At the PBEsol level, an atomically thin sheet of Zr2Sn2S4TeSe3 shows an enthalpy of formation of -0.82 eV per atom.
According to MACE-MPA-0 (machine-learned potential), a sheet of IrRh3As4I4 has an enthalpy of formation of -0.11 eV per atom.